Simulation summary

| compound | symmetry | functional | remark | result |
|---|---|---|---|---|
| HfGe24Si11O72 | P222 | DFT (r2SCAN) | - | density 3.42 g/cm³; energy above competing phases 91 meV/atom; cohesive energy 5.44 eV/atom |
| (021) Cs3AsO surface | Cm, #8 | DFT (r2SCAN) | may be polar | surface energy 0.2 J/m² |